Calculated properties

formula & symmetry & system & functional & result \\
\hline
MgZn4S3Te2 & Imm2 & +2% uniaxial strain along [100] & r2SCAN meta-GGA & wavenumber of the lowest-lying optical phonon at the Brillouin zone centre (negative if imaginary) 42.89 1/cm; average high-frequency dielectric constant 5.995; polarization-averaged long-wavelength refractive index 2.448 \\
orthorhombic Zr$_2$Fe$_2$Al & Immm, no. 71 & [100] axis strained uniaxially by -1.5% & SevenNet-l3i5 (machine-learned potential) & wavenumber of the lowest-lying optical phonon at the Brillouin zone centre (negative if imaginary) 126.4 1/cm \\